{"formula": "Ba5Pb2Te4", "sg": "R-3m, no. 166", "xc": "HSE06 with spin-orbit coupling", "excess of the least direct gap over the band gap by HSE06 with spin-orbit coupling [eV]": 0.05, "narrowing of HSE06's band gap by spin-orbit coupling [eV]": -0.46, "band gap by HSE06 without spin-orbit coupling [eV]": 0.00}
{"formula": "HgBH3Te", "sg": "I-4, no. 82", "xc": "HSE06 with spin-orbit coupling", "excess of the least direct gap over the band gap by HSE06 with spin-orbit coupling [eV]": 0.14, "narrowing of HSE06's band gap by spin-orbit coupling [eV]": 0.06}
{"formula": "KSnSb", "sg": "P63mc", "xc": "HSE06 with spin-orbit coupling", "excess of the least direct gap over the band gap by HSE06 with spin-orbit coupling [eV]": 0.06, "narrowing of HSE06's band gap by spin-orbit coupling [eV]": 0.14}
{"formula": "GeSe2S", "sg": "Pna21", "xc": "HSE06 with spin-orbit coupling", "excess of the least direct gap over the band gap by HSE06 with spin-orbit coupling [eV]": 0.06, "narrowing of HSE06's band gap by spin-orbit coupling [eV]": 0.03}
{"formula": "wurtzite cadmium telluride", "xc": "HSE06 with spin-orbit coupling", "excess of the least direct gap over the band gap by HSE06 with spin-orbit coupling [eV]": 0.00, "narrowing of HSE06's band gap by spin-orbit coupling [eV]": 0.30}
{"formula": "SrCaSn", "sg": "Pnma, no. 62", "xc": "HSE06 with spin-orbit coupling", "excess of the least direct gap over the band gap by HSE06 with spin-orbit coupling [eV]": 0.00, "narrowing of HSE06's band gap by spin-orbit coupling [eV]": 0.04}
{"formula": "Sr12Pb4Po3Te13", "sg": "Im-3m, no. 229", "xc": "HSE06 with spin-orbit coupling", "excess of the least direct gap over the band gap by HSE06 with spin-orbit coupling [eV]": 0.34, "narrowing of HSE06's band gap by spin-orbit coupling [eV]": 1.51}